DFT (PBEsol) predicts that ThNBr in P4/nmm (-1% biaxial strain in the (001) plane) (remark: doubtful: it relaxed to a cell whose proportions differ from the given one's by over 8%) has a computed band gap of 2.3 eV. DFT (r2SCAN) predicts that MgB in R-3m has a computed band gap of 0.0 eV.